First-principles data

Al-for-N substitution in the TiN(001)/a-HfO2/TiN(001) stack, 2.6 Å from the electrode's outer plane at interface 1, at a site bonded to 5 Ti, 8.6×10¹³ per cm² by LAK (remark: one site in one model; the defect moves or rebonds away from this site; includes a wider rearrangement of the stack; only its sign was checked against measurements) => change in n-type Schottky barrier height, ΔSBH_n (positive with rising EWF) -0.07 eV